Simulation summary

## SmCoSi (P4/nmm)
r²SCAN results
ħω_p (intraband, unscreened): 2.33 eV
lowest volume plasmon energy E_p: 15.90 eV
solar energy absorption of an opaque layer: 50 %
T_lum (film thickness 10 nm): 29 %
avg. Im ε_inter for λ from 800 to 2500 nm: 28

## ZrSi2-type TiGe₂
r²SCAN results
ħω_p (intraband, unscreened): 2.99 eV
minimum unscreened plasma energy over polarizations: 1.92 eV
lowest volume plasmon energy E_p: 18.28 eV
solar energy absorption of an opaque layer: 44 %
T_lum (film thickness 10 nm): 16 %
hyperbolic window width: 0.00 eV

## YMg₁₁Zn (C2/m)
r²SCAN results
ħω_p (intraband, unscreened): 4.60 eV
minimum unscreened plasma energy over polarizations: 4.04 eV
lowest volume plasmon energy E_p: 11.08 eV
plasmonic quality factor −ε_1/ε_2 at 633 nm: 1.0
solar energy absorption of an opaque layer: 22 %
T_lum (film thickness 10 nm): 17 %

## Ba₂MgAu₃Sn₄ (P-4m2)
r²SCAN results
ħω_p (intraband, unscreened): 4.25 eV
minimum unscreened plasma energy over polarizations: 3.00 eV
lowest volume plasmon energy E_p: 11.32 eV
solar energy absorption of an opaque layer: 44 %
T_lum (film thickness 10 nm): 31 %
hyperbolic window width: 0.00 eV